According to HSE06, the nitrogen–copper complex (N_O–Cu_i) in α-alumina in R-3c (remark: N_O–Cu_i(+5) may not be converged) has a metastable (5+/4+) CTL above the VBM of 0.19 eV and a metastable (5+/4+) CTL below the CBM of 7.91 eV.
At the r²SCAN with HSE06 band edges level, interstitial Si in In2Si2O7 in C2/m (remark: further charges may be stable) shows a zero-phonon line energy E_ZPL for capture of an electron by the defect with charge +3 of 2.42 eV, a relaxation energy for electron capture in charge state +3 of 1.57 eV, a ⟨ħω⟩ (e⁻ capture, initial q = +3) of 18 meV, a lower bound on the HR factor for electron capture at charge +3 of 89.8, a classical energy barrier to non-radiative electron capture by the defect in charge state +3 of 0.12 eV and a luminescence peak if a centre of charge +3 captures an electron radiatively of 0.85 eV.